{"formula": "GaRu2Ti3", "sg": "P4/mmm, #123", "xc": "MS-B86bl", "DOS within ~0.2 eV of E_F [states/eV per atom]": 0.619}
{"formula": "BaYAgSe3", "sg": "Cmcm", "xc": "DFT-PBEsol", "formation energy [eV/atom]": -1.6}
{"formula": "BeCdGeOS3", "sg": "P1, #1", "xc": "DFT-r2SCAN", "min. optical phonon freq. at Γ (imag. as negative) [1/cm]": 82.57, "mean electronic dielectric constant ε_∞": 5.184, "directionally averaged long-wavelength refractive index": 2.277}
{"formula": "Rh4NiPtAl6", "sg": "I4/mmm", "xc": "TPSS", "remark": "doubtful: it includes the strain energy of another functional's geometry", "formation energy [eV/atom]": -1.0}
{"formula": "AgAl6MgZn4", "sg": "C2/m, #12", "xc": "PET-OMAD-S (machine-learned potential)", "remark": "doubtful", "alloy formation enthalpy from the Cmmm parent compounds MgZn2Al3 and AgZn2Al3 [meV per atom]": 7.132}
{"formula": "AsB4P2Sb", "sg": "P-4m2, #115", "xc": "DFT-PBEsol", "theoretical minimum direct band gap [eV]": 0.701}
{"formula": "GaInO2", "sg": "C2/c, #15", "xc": "MACE-MPA-0 (machine-learned potential)", "formation energy [eV/atom]": -1.4}
{"formula": "Be2Cd3SSe4", "sg": "Imm2, #44", "xc": "DFT-PBEsol", "bulk elastic modulus [GPa]": 60}
{"formula": "rock-salt CaSe", "sg": "Fm-3m, #225", "xc": "DFT-PBEsol", "bulk elastic modulus [GPa]": 52, "experiment": "bulk modulus = 51 GPa"}
{"formula": "BaAgSn", "sg": "C2", "xc": "DFT-PBEsol", "atomic volume [Å3/atom]": 29}
{"formula": "rutile O2Os", "case": "+3.6% shear strain between [110] and [001]", "xc": "SevenNet-0 (machine-learned potential)", "E_strain [meV per atom]": 2.454, "shear stress component [GPa]": 2.016}
{"formula": "F4Fr2Zn", "sg": "I4/mmm, #139", "xc": "PET-MAD-S 1.6 (machine-learned potential)", "formation energy [eV/atom]": -2.8}
{"formula": "CHf2N2V", "sg": "Cm, #8", "case": "on the lattice of Nb2VCN2", "xc": "DFT-PBEsol", "remark": "doubtful", "room-temperature resistivity [uOhm cm]": 136}
{"formula": "F2FeO2Sr2", "sg": "I4/mmm, #139", "case": "-1.2% uniaxial strain along [110]", "xc": "DFT-r2SCAN", "theoretical VBM–CBM gap [eV]": 0.0}
{"formula": "C4O6", "sg": "P21/c, #14", "xc": "GW (G₀W₀@HSE06)", "theoretical minimum direct band gap [eV]": 6.699}
{"formula": "AsGaInSb", "sg": "P4mm, #99", "case": "+0.75% biaxial strain in the (001) plane", "xc": "DFT-PBEsol", "in-plane ρλ product [10⁻¹⁶ Ω m²]": 10.93, "ρ_0λ along c [10⁻¹⁶ Ω m²]": 49.63, "E_strain [meV per atom]": 0.745, "half-trace of the in-plane stress tensor (compression negative) [GPa]": 0.675}
{"formula": "PbSeSn4Te4", "sg": "I4mm, #107", "xc": "PET-OMAD-S (machine-learned potential)", "formation energy [eV/atom]": -0.3}
{"formula": "Cs2LiAgThO4", "sg": "Cm", "xc": "DFT-HSE06", "min. optical phonon freq. at Γ (imag. as negative) [1/cm]": 44.67}
{"formula": "HfN4TaTi2", "sg": "I4/mmm, #139", "case": "on the lattice of HfZrTi2N4", "xc": "DFT-PBEsol", "DOS within ~0.2 eV of E_F [states/eV per atom]": 0.443}
{"formula": "AlIn2LuS4Se2", "sg": "P1, #1", "xc": "MACE-MPA-0+D3(BJ) (machine-learned potential)", "formation energy [eV/atom]": -1.1}
{"formula": "GaInNa2Se4", "sg": "I-42m, #121", "xc": "DFT-PBEsol", "directionally averaged hole effective mass (harmonic mean) [mₑ]": 1.138, "Hill shear modulus [GPa]": 5.18, "VRH-averaged elastic modulus E [GPa]": 14.80, "elastic stiffness constant C11 [GPa]": 40.11, "elastic stiffness constant C12 [GPa]": 36.75}
{"formula": "BaSe2S", "sg": "Cc", "xc": "PET-MAD-S 1.6+D3(BJ) (machine-learned potential)", "remark": "doubtful: it relaxed to a cell whose proportions differ from the given one's by over 8%", "formation energy [eV/atom]": -1.2}
{"formula": "Ag2InNi3", "sg": "R-3m, #166", "case": "on the lattice of Mg2Ni3In", "xc": "DFT-HSE06", "DOS within ~0.2 eV of E_F [states/eV per atom]": 0.432}
{"formula": "CdZr2", "sg": "I4/mmm, #139", "xc": "DFT-r2SCAN", "room-temperature resistivity [uOhm cm]": 41}